Compound	Space group	Case	Functional	Result
LuTc2	P63/mmc	-	r2SCAN	volumetric mass density 11.65 g/cc; energy above the convex hull of competing phases -143 meV atom⁻¹; E_coh per atom 5.90 eV per atom; electronic DOS g(EF) 1.08 per eV per atom
HgCd2TeSe2	No. 36	-	r2SCAN+rVV10	G 13 GPa; Young modulus 37 GPa
HgV2O6	C2/m	(201) surface	r2SCAN+rVV10	depth of the valence band maximum below the vacuum level in semilocal DFT 7.60 eV; electron affinity (semilocal DFT) 5.46 eV
KNa2VO4	No. 121	-	r2SCAN	volumetric mass density 2.78 g/cc; energy above the convex hull of competing phases 1 meV atom⁻¹; E_coh per atom 4.74 eV per atom
HfSnN2	No. 160	-	HSE06	enthalpy of formation -0.64 eV per atom
AlTi3O8	No. 12	-	r2SCAN+U	G 63 GPa; Young modulus 170 GPa
Ta2Co5Rh	P4/mmm	-	r2SCAN	enthalpy of formation -0.16 eV per atom
RbZr4N5	No. 166	-	r2SCAN+rVV10	net magnetic moment μ 0.00 μB/atom